At the r2SCAN+rVV10 level, a random alloy of Cd0.75Zn0.25Se [P63mc] shows an average first-neighbour Cd–Se interatomic distance of 2.64 Å and an average first-neighbour Zn–Se interatomic distance of 2.47 Å.
At the r2SCAN+rVV10 level, a substitutionally disordered alloy of ZnSn(As₀.₆₂₅P₀.₃₇₅)₂ [I4̄2d] shows an average first-neighbour Zn–As interatomic distance of 2.45 Å, an average first-neighbour Zn–P interatomic distance of 2.37 Å, an average first-neighbour Sn–As interatomic distance of 2.60 Å and an average first-neighbour Sn–P interatomic distance of 2.53 Å.
According to r2SCAN meta-GGA, a random alloy of Gd2Si0.875Ge0.125O5 [P21/c] has an average first-neighbour Si–O interatomic distance of 1.63 Å and an average first-neighbour Ge–O interatomic distance of 1.74 Å.
At the r2SCAN meta-GGA level, a random alloy of Si0.733Tc0.267C [F-43m] shows an average first-neighbour Si–C interatomic distance of 1.89 Å and an average first-neighbour Tc–C interatomic distance of 2.04 Å.
According to r2SCAN meta-GGA, a random alloy of MgSi0.375Ge0.625N2 [Pna21] has an average first-neighbour Si–N interatomic distance of 1.76 Å and an average first-neighbour Ge–N interatomic distance of 1.86 Å.
According to r2SCAN meta-GGA, a substitutionally disordered alloy of Gd₂TiRuO₇ [Fd3̄m] has an average first-neighbour Ti–O interatomic distance of 1.97 Å and an average first-neighbour Ru–O interatomic distance of 2.00 Å.
According to r2SCAN+rVV10, a substitutionally disordered alloy of Bi₂Te₂Se₀.₆S₀.₄ [R3̄m] has an average first-neighbour Bi–Se interatomic distance of 3.08 Å and an average first-neighbour Bi–S interatomic distance of 3.03 Å.
At the r2SCAN meta-GGA level, a substitutionally disordered alloy of (Sc₀.₆₂₅Gd₀.₃₇₅)₂O₃ [Ia3̄] shows an average first-neighbour Sc–O interatomic distance of 2.15 Å and an average first-neighbour Gd–O interatomic distance of 2.29 Å.